DFT results

When TaBiSr2O6 [P21/c, monoclinic] is calculated with HSE06, the calculated bandgap energy is 3.51 eV.

We ran HSE06 on TiBeCs2O4 [F-43m, cubic] and found that its calculated bandgap energy is 6.06 eV.

We ran r2SCAN on HgIr4P12 [Im-3, cubic] and found that its calculated bandgap energy is 0.00 eV.

We ran r2SCAN on potassium metagallate [Pna21, orthorhombic] and found that its calculated bandgap energy is 3.82 eV.

When CdScCsPo3 [Cmcm, orthorhombic] is calculated with HSE06, the calculated bandgap energy is 1.43 eV.

We ran r2SCAN on Bi2ScAlO6 [R3] and found that its calculated bandgap energy is 3.48 eV.

When Ag3K3P2 [R-3m, rhombohedral] is calculated with DD-r²SCANH with spin-orbit coupling, the calculated bandgap energy is 2.09 eV.

We ran r2SCAN on Be2CuTlTe4 [Pc, monoclinic] and found that its calculated bandgap energy is 0.35 eV.

We ran r²SCAN+rVV10 on Hf2RbSe6 [Immm, orthorhombic] and found that its calculated bandgap energy is 0.00 eV.

When IrBi2Se4Cl [C2/m, monoclinic] is calculated with HSE06, the calculated bandgap energy is 1.04 eV.

When AlGaMgSe4 [I-4, tetragonal] is calculated with GW (G0W0 from r²SCAN), the calculated bandgap energy is 3.92 eV.

We ran HSE06 on MgLi2SbH [P4/mmm, tetragonal] and found that its calculated bandgap energy is 0.00 eV.

We ran r²SCAN+rVV10 on Ba5As4 [Cmce, orthorhombic] and found that its calculated bandgap energy is 0.80 eV.

When Al2Tc3MoB4 [Amm2, orthorhombic] is calculated with HSE06, the calculated bandgap energy is 0.00 eV.

When NbO2I [Ama2, orthorhombic] is calculated with G0W0 with spin-orbit coupling, the calculated bandgap energy is 2.23 eV.

We ran HSE06 on half-Heusler CuMgSb [F-43m, cubic] and found that its calculated bandgap energy is 0.00 eV.

We ran HSE06 on β-gold monoselenide [C2/m, monoclinic] and found that its calculated bandgap energy is 0.14 eV. In the lab, AuSe (C2/m) shows a band gap of 0.6 eV (α, bulk).

When K3Na3(NO2)Br5 [P1] is calculated with HSE06, the calculated bandgap energy is 4.63 eV.

We ran HSE06 on BeLiSb [F-43m, cubic] and found that its calculated bandgap energy is 1.53 eV.

We ran r²SCAN+rVV10 on SnAs2S [Pm, monoclinic] and found that its calculated bandgap energy is 0.37 eV.

When fluorite-type plumbic oxide is calculated with r2SCAN, the calculated bandgap energy is 0.00 eV. Measurements on PbO2 (β, P42/mnm) find an optical gap of 1.7 eV.

When LiB3 [I-4m2] is calculated with G0W0 with spin-orbit coupling, the calculated bandgap energy is 1.42 eV.

We ran HSE06 on Th2SrBaN4 [P-6m2, hexagonal] and found that its calculated bandgap energy is 1.49 eV.

When rubidium perchlorate [F-43m, cubic] is calculated with HSE06, the calculated bandgap energy is 7.13 eV.

When Ga4P4Se3S13 [P1, triclinic] is calculated with DD-RSH-CAM with spin-orbit coupling, the calculated bandgap energy is 3.69 eV.

We ran HSE06 on KHf2As3O12 [R-3c, rhombohedral] and found that its calculated bandgap energy is 6.31 eV.

We ran HSE06 on GaInTe5 [I-4, tetragonal] and found that its calculated bandgap energy is 1.54 eV.

When Ag3Sn [Pmm2] is calculated with r2SCAN, the calculated bandgap energy is 0.00 eV. Measurements on Ag3Sn (Pmmn) find a band gap of 0 eV (a metal, no gap).

We ran r²SCAN+rVV10 on WI4Cl2 [P-1, triclinic] and found that its calculated bandgap energy is 0.10 eV.

When SnLa3SrSe3 [Pm-3m, cubic] is calculated with r²SCAN+rVV10, the calculated bandgap energy is 0.00 eV.

We ran r2SCAN on RbBiTi2O6 [R3m] and found that its calculated bandgap energy is 2.94 eV.

When CsScS3 [P21/c] is calculated with HSE06, the calculated bandgap energy is 3.23 eV.